Simulation summary

Au2CdSiS2Se2 (space group Fmm2) by GGA-PBEsol (remark: without LO-TO splitting) -> highest-frequency Γ mode without LO–TO splitting 444 cm⁻¹
Rb2PbHfSe4 (space group P2/m) by PET-OMat-S (machine-learned potential) (remark: without LO-TO splitting) -> highest-frequency Γ mode without LO–TO splitting 174 cm⁻¹
tetragonal CHN by r²SCAN+D3(BJ) (remark: without LO-TO splitting) -> highest-frequency Γ mode without LO–TO splitting 3204 cm⁻¹
La3Co2N6 (space group I4/mmm) by PET-OMat-S (machine-learned potential) (remark: without LO-TO splitting) -> highest-frequency Γ mode without LO–TO splitting 637 cm⁻¹